- monoclinic Zn5MgO6 (#8), -2.4% biaxial strain in the (001) plane: rigid-ion Morse (force field) energy relative to the unstrained cell 8.235 meV/atom, mean in-plane stress, positive in tension -4.895 GPa
- orthorhombic Ga2CaS4 (#66), -0.75% uniaxial strain along [100]: PET-OMAD-S (machine-learned potential) energy relative to the unstrained cell 0.434 meV/atom, uniaxial stress, positive in tension -0.864 GPa
- α-Ga2O3 (#167), +1.5% uniaxial strain along [1-100]: MACE-MPA-0 (machine-learned potential) energy relative to the unstrained cell 1.647 meV/atom, uniaxial stress, positive in tension 3.493 GPa
- In3GaSe3S (P3m1), +3% biaxial strain in the (0001) plane: PET-OMat-S+D3(BJ) (machine-learned potential) energy relative to the unstrained cell 12.53 meV/atom, mean in-plane stress, positive in tension 2.249 GPa
- tetragonal ordered ZnTe0.5Se0.5 (#115), +1% biaxial strain in the (100) plane, other dimensions held: RPBE energy relative to the unstrained cell 1.886 meV/atom, mean in-plane stress, positive in tension 1.028 GPa
- PdAuSn8 (C222), -0.75% biaxial strain in the (001) plane: PET-OMat-S (machine-learned potential) energy relative to the unstrained cell 0.811 meV/atom, mean in-plane stress, positive in tension -0.652 GPa
- orthorhombic ordered PdGe0.5Si0.5 (#26), +2% uniaxial strain along [001], other dimensions held: PBEsol energy relative to the unstrained cell 4.226 meV/atom, uniaxial stress, positive in tension 4.163 GPa
- monoclinic VCr3TaN5 (#8), +2.4% uniaxial strain along [010]: MACE-MPA-0 (machine-learned potential) energy relative to the unstrained cell 5.114 meV/atom, uniaxial stress, positive in tension 7.523 GPa